Q: What does HSE give for a Co-on-Ti substitution (15-fold site) in hexagonal pentatitanium trisilicide (1 in 20)?
A: The substitution energy is 2.51 eV.